Computed values

crystal	space group	case	functional	result
Nb2Co3Cu	R-3m	-2% biaxial strain in the (10-10) plane	MVS	calculated energy band gap 0.0 eV
orthorhombic Ge8 Ta1 V3	Immm	-	r2SCAN	D_calc 8.478 g/cm3; average nearest-neighbour interatomic distance 2.656 Å; a-axis length 4.662 Å; lattice parameter b 8.255 Å; c 9.310 Å; average of the 10 shortest interatomic distances from the Ta site 2.734 Å
monoclinic N5 Nb1 Zr5	C2/m	-	PBEsol	formation energy from the elements -1.7 eV atom⁻¹
Co9AgCu2	P-1	-1% biaxial strain in the (001) plane	PBEsol	average volume per atom 11 Å³ per atom